Simulation summary

## ZrTiNi2 (R-3m)
r2SCAN meta-GGA results
shortest Ti–Ni distance: 2.47 Å
shortest Zr–Ni distance: 2.65 Å

## CsKCeBr6 (P-31c)
r²SCAN+rVV10 results
shortest Ce–Br distance: 2.79 Å
shortest K–Br distance: 3.27 Å
shortest Cs–Br distance: 3.55 Å

## CuSO4 (P-1)
r²SCAN+U results
shortest S–O distance: 1.47 Å
shortest Cu–O distance: 1.91 Å

## Y2Pd3AuSn4 (P-4m2)
r2SCAN meta-GGA results
shortest Pd–Sn distance: 2.55 Å
shortest Au–Sn distance: 2.69 Å
shortest Y–Sn distance: 3.34 Å